First-principles data

When the adsorbed product of the step N-H* + Si(nPr)Cl3 → N-Si(nPr)Cl2* + HCl on NH₂/NH-terminated β-Si₃N₄(0001) with 6.0 NH₂ nm⁻² and 6.0 NH nm⁻² (coverage 0.67 per nm²) is calculated with r2SCAN on r2SCAN+rVV10 geometries (remark: the product may have lower forms), the shift of the vacuum level by the adsorbate (relative to the adsorbate-free surface) is 0.52 eV.

When silicon-site carbon (C_{Si}) in alpha-quartz silica (P3₂21, trigonal) (charge -1, spin 1/2, about C1 symmetry, nucleus: Si with 4 O at 1.60 to 1.63 Å, 2.9 Å from the atom with the most spin) is calculated with DFT-HSE06 (remark: this charge is never the stable one; the isotropic part lacks core polarization), the isotropic ²⁹Si hyperfine coupling a is -60.4 MHz and the axial ²⁹Si hyperfine coupling b (A∥ = a + 2b) is -4.02 MHz.

We ran r2SCAN-D4//ωB97X-D3(BJ) on dissociative electron attachment to gas-phase LaHCl₂ yielding LaCl₂⁻ + H (remark: not checked against measurements) and found that its thermochemical threshold energy at 0 K is 1.60 eV.

We ran DFT-r2SCAN on Li and Al co-doped wurtzite ZnO (16.7% and 16.7% of cation sites, respectively) (stress-free, one quasi-random Zn32Li8Al8O48 cell) (remark: the same calculation in r2SCAN+rVV10 missed its lab check) and found that its optical permittivity perpendicular to c is 3.67 and its optical permittivity along c is 3.75.

We ran r2SCAN+rVV10 on O3 adsorbed on amorphous Al2O3 with 7.2 F per nm² (coverage 0.90 per nm², intact) (remark: the gap nearly closes, so it's sensitive to the cell and method; one small patch, and a learned potential made the glass; the surface is metastable, as it has a lower form) and found that its net Bader charge on the adsorbate is -0.08 e and its vacuum level shift on adsorption is -0.46 eV.

We ran rev-vdW-DF2 on SiClOH on CsCl-type RuSi(110) terminated by both Ru and Si (remark: this method missed its lab check) and found that its formation energy (against H2O(g), SiH4(g), HCl(g) and H2(g)) is -2.75 eV.

We ran HSE06 on r2SCAN geometries on an In atom (bonded to 6 O; to 5 O without the defect; 2.73 Å from the defect) at interstitial H (charge +1; as a hydroxyl; nearest metals Ga at 2.4 Å, In at 2.7 Å, Ga at 2.8 Å, Ga at 3.0 Å and In at 3.2 Å) in amorphous In-Ga oxide (In:Ga = 2:1) (remark: such values missed their lab check, which had only other elements; a learned potential made the glass; the sign means little, as η is near 1) and found that its quadrupole coupling C_Q of ¹¹⁵In is -271 MHz.

We ran LAK on r2SCAN geometries on an O atom (bonded to 1 In and 3 Zn; 2.93 Å from the defect) at an O vacancy holding one H (charge +1; as H on metal; the missing O was bonded to 4 Zn; nearest metals Zn at 2.1 Å, Zn at 2.3 Å, Zn at 2.4 Å, Zn at 2.6 Å and Zn at 3.3 Å) in non-crystalline In–Ga–Zn oxide with [In]:[Ga]:[Zn] = 1:1:4 (remark: such values missed their lab check; a learned potential made the glass; includes a lasting rearrangement of the glass; the sign means little, as η is near 1) and found that its quadrupole coupling C_Q of ¹⁷O is -1.42 MHz.

When a substitutional Si impurity at a lattice site 0.7 Å beneath the (101̄0) surface of Ru is calculated with rev-vdW-DF2 (remark: this method missed its lab check on pure metals), the substitution energy (Si taken from solid Si, Ru returned to solid Ru) is -1.51 eV and the segregation energy (from the like site 4.6 Å deep, negative if this site is favored) is -1.22 eV.

When gas-phase dissociative attachment (e + IrI(CO)₃ → CO + IrI(CO)₂⁻) is calculated with B2GP-PLYP-D3(BJ)//ωB97X-D3(BJ) (remark: not checked against measurements), the thermochemical threshold energy at 0 K is -0.65 eV.

We ran RPBE at r2SCAN's lattice on C on Si's site next to Cl on C's site in 4H-SiC (P63mc) (4H polytype, charge +3, Cs symmetry) and found that its mean distance from C to 3 C neighbours (for the defect's C) is 1.528 Å.

When a Ga atom (bonded to 4 O at 1.84 to 1.87 Å) in In-Ga-O in the amorphous phase (In:Ga at. ratio 1:5) (defect-free, quenched sample 2) is calculated with HSE06 on r2SCAN geometries (remark: such values missed their lab check; a learned potential made the glass), the quadrupole coupling C_Q of ⁷¹Ga is -6.1 MHz.

We ran r2SCAN+rVV10 on a gain peak (mostly the O-H stretch of OH bonded to two Zr; the lower in wavenumber of 2 such) in the infrared difference spectrum (after less before, reacting groups only, field normal to the surface, 20 cm-1 line width) of the step O-H* + HfCl4 → O-HfCl3* + HCl on hydroxylated (1̄11)-oriented monoclinic ZrO₂ surface with 4.5 × 10¹⁴ bridging OH/cm² (1.3 nm² cell) (remark: not checked against measurements; the product may have lower forms) and found that its infrared intensity gained (per cell, as that of one line of the same height) is 22 km/mol.

We ran r2SCAN ΔSCF on an O atom (neighbours Ga at 1.80 Å (which has 3 O), Ga at 1.96 Å (4 O), Zn at 2.13 Å (5 O); 2.98 Å from the defect) at an O vacancy holding one H (charge -1; as H on metal; the missing O was bonded to 2 In, 1 Ga and 1 Zn; nearest metals Zn at 1.9 Å, Ga at 2.0 Å, In at 2.6 Å, In at 2.8 Å and Ga at 3.2 Å) in low-density a-InGaZnO₄ (ρ = 5.53 g/cm³) (remark: not checked against measurements; a learned potential made the glass; metals trap two of the electrons, and in HSE06 such forms are almost never as stable as charge +1; without the cell's charged background, about 0.2 eV higher per unit of positive charge) and found that its core-level O 1s binding-energy shift (relative to its element's mean in the defect-free film) is -0.30 eV.

When an isolated neutral Ne–Lu atom pair (lowest electronic state found, relative to the separate atoms) is calculated with scalar-relativistic CCSD(T) (remark: not checked against measurements), the interaction energy (1.3 Å apart) is 21.37 eV, the interaction energy (1.4 Å apart) is 13.90 eV, the interaction energy (1.5 Å apart) is 9.018 eV, the interaction energy (1.6 Å apart) is 5.863 eV, the interaction energy (1.8 Å apart) is 2.565 eV and the interaction energy (2 Å apart) is 1.243 eV.

When the etch step (*Si)GeBr3 + Br(g) → *Si• + GeBr4(g) (Br• breaking the last Ge-Si back bond, from the Ge side) on Si(111), with one H on each top Si atom (1.15 nm² cell) is calculated with r2SCAN+rVV10 (remark: without the halogen atom's spin-orbit coupling), the zero-point correction to the adsorption energy before reaction is 0.01 eV and the zero-point correction to the reaction energy (from the separated reactants to the separated products) is 0.00 eV.